Calculated properties

formula  symmetry  case  functional  remark  result
Sr3Ni6As4P2  Immm, no. 71  (011) face  DFT (r2SCAN)  on (011), N next to Sr, H to P and Sr  r2SCAN activation energy for dissociation of adsorbed NH3 1.26 eV; ΔE‡_diss from NH3(g) (r²SCAN) 0.51 eV; transition-state energy E_TS for dissociative adsorption of NH3 (r²SCAN) 0.508 eV
Ta2V3C4  C2/m  -  DFT (r2SCAN)  -  total magnetic moment per atom 0.00 μB per atom
TlPaO3  Pm-3m  -  r2SCAN (on a learned potential's structures, which DFT didn't relax again where its forces were small, with any size correction from that potential's own relaxations)  -  3D O vacancy migration barrier 0.83 eV
SrCa2O3  Immm  -  DFT (r2SCAN)  -  shear modulus of elasticity 72 GPa; E-modulus 176 GPa
Mg7PdV8O16  P-1, no. 2  -  hybrid DFT (HSE06)  -  E_form -2.47 eV/atom
Bi2FeO6  P4_2/mnm, no. 136  -  DFT (r2SCAN)  -  largest atomic magnetic moment 3.72 μ_B; magnetization 0.00 T; magnitude of the spin polarisation of the Fermi-level density of states 0.00 %; E(lowest non-FM order) − E(FM) -9 meV per magnetic atom
Cd2SnSiP4  I-4, no. 82  Fe_Si  r2SCAN, against HSE06's band edges  -  donor ionization energy ΔE_D from the conduction band edge 1.61 eV; acceptor CTL w.r.t. VBM 0.65 eV; deepest defect transition level, from the nearer of the VBM and CBM 0.65 eV
Ag2SiS3  P2_1/c, no. 14  (001) face  DFT (r2SCAN)  -  surface energy σ 0.22 J m-2
MoSi2-type Hf2Cu  I4/mmm, no. 139  -  DFT (r2SCAN)  -  E_form -0.16 eV/atom
Sc3AgS  Pnma, no. 62  -  DFT (r2SCAN)  -  shear modulus of elasticity 41 GPa; E-modulus 105 GPa
K2MoF5  Pnma  -  r2SCAN+rVV10  -  mean atomic volume 15.8 Å³ per atom
RuSi15C16  Cm, no. 8  (001) face  DFT (r2SCAN)  -  surface energy σ 2.41 J m-2
Hf2Zr2O  C2/m, no. 12  -  DFT (r2SCAN)  -  mean atomic volume 18.7 Å³ per atom
Mn2V3O8  C2/m, no. 12  -  a search for hops corrected in HSE06 (with a learned potential, which alone relaxed some or all structures)  here with no correction for the supercell's size  HSE06 migration energy for three-dimensional vacancy-mediated O diffusion 1.79 eV
ordered Hf0.5Zr0.5  P-6m2, no. 187  (10-11) face  DFT (r2SCAN)  on the Zr side of (10−11), next to Hf and Zr  adsorption energy ΔE_ads of H2 dissociated into neighboring fragments, calculated with r2SCAN -1.72 eV
CuAlOSe  P4/nmm  neutral Cu vacancy  DFT (r2SCAN)  -  change in total cell magnetization due to one vacancy 0.00 μ_B